Calculated properties

[r2SCAN+rVV10 on rescaled PBEsol geometries] Ru in P6_3/mmc, P adatom on the (0001) surface, bulk-terminated (01-19) vicinal with A and B steps in alternation, average terrace 10.5 Å, step-bound P at the A step (square-microfacet close-packed step), P spacing 8.1 Å along the step, 2 foot + 2 edge + 1 terrace Ru neighbours (remark: not checked against measurements): energy relative to its best terrace site = -0.77 eV
[RPBE on rescaled PBEsol geometries] NiAl in Pm-3m, F adatom on the (110) surface, F bound to 1 terrace Al midway between steps, F–F spacing 9.9 Å parallel to the steps, which run along [1-11] between 10.5 Å terraces on non-reconstructed vicinal (5 4 -1) (remark: not checked against measurements): energy relative to its best terrace site = 0.00 eV
[r2SCAN+rVV10 on rescaled PBEsol geometries] Rh in Fm-3m, adsorbed atomic N on the (111) surface, unreconstructed, with the B step (close-packed, with a triangular microfacet), on the vicinal (332) surface with terraces 12.3 Å wide, one N per 8.0 Å of step, with N at the step, bonded to 1 Rh of the step's edge, 1 Rh of the terrace and 2 Rh of the step's foot (remark: not checked against measurements; run without spin, though the metal is nearly magnetic): energy relative to its best terrace site = 0.24 eV
[RPBE on rescaled PBEsol geometries] Ir in Fm-3m, C adatom on the (111) surface, C adsorbed at the close-packed B step (triangular microfacet) of unreconstructed stepped (332) with 12.5 Å wide terraces, coordinated to 1 edge, 1 terrace and 2 step-base Ir, one adsorbate every 8.1 Å along the step (remark: not checked against measurements): energy relative to its best terrace site = -0.07 eV
[RPBE on rescaled PBEsol geometries] Cu in Fm-3m, P adatom on the (111) surface, unreconstructed vicinal (332), close-packed B-type steps (triangular microfacet), terrace width 11.7 Å, one P per 7.6 Å of step length, P at a step site bound to 1 step-foot, 2 step-edge and 2 terrace Cu (remark: not checked against measurements): energy relative to its best terrace site = -0.61 eV